DFT results

Task: estimate the HSE06+D3 result for AgPb3F8 (space group P4/mbm).
Answer: calculated min. direct gap 2.66 eV, calculated band gap including spin-orbit coupling 2.63 eV, density ρ 7.38 g/cm3 and energy relative to competing phases 1 meV per atom

Q: What does r2SCAN+U give for Mo3O8 (space group P21)?
A: The calculated min. direct gap is 1.18 eV.

Task: estimate the HSE06 result for MgDyCsSe₃ (space group Cmcm) (remark: 4f levels left out).
Answer: calculated min. direct gap 3.40 eV and calculated band gap including spin-orbit coupling 3.20 eV

Q: What does r2SCAN give for ZnLi₂SiS₄ (space group Pc)?
A: The calculated min. direct gap is 4.02 eV.

Task: estimate the HSE06 result for Sr2Si3O8 (space group P21/c).
Answer: calculated min. direct gap 6.28 eV, calculated band gap including spin-orbit coupling 6.26 eV, density ρ 3.45 g/cm3 and energy relative to competing phases 23 meV per atom

Task: estimate the PBEsol result for ZnSr₂O₃ (space group Immm).
Answer: calculated min. direct gap 1.04 eV

Task: estimate the HSE06 result for Rb₃As₂Cl₉ (space group P3̄m1).
Answer: calculated min. direct gap 3.06 eV

Task: estimate the HSE06 result for ZnCs₃F₅ (space group I4/mcm).
Answer: calculated min. direct gap 6.48 eV